Simulation summary

Task: estimate the PBEsol ΔSCF on r2SCAN+rVV10 geometries result for a surface Ru atom (bonded to 9 Ru, and to C and Cr of the adsorbate; level with the adsorbate-free surface's top heavy atom) beside reacted Cr(CO)6 (split into C4CrO4 (on Ru) and 2 × CO (on Ru)) on bare Ru(0001) (coverage 0.99 per nm²) (remark: its lab check passed, but had no case like this; other products may be lower).
Answer: Ru 3d5/2 binding energy (referenced to the Fermi level, calibrated to one measured line) 279.85 eV and Ru 3d5/2 relative binding energy (substrate line set to zero) -0.14 eV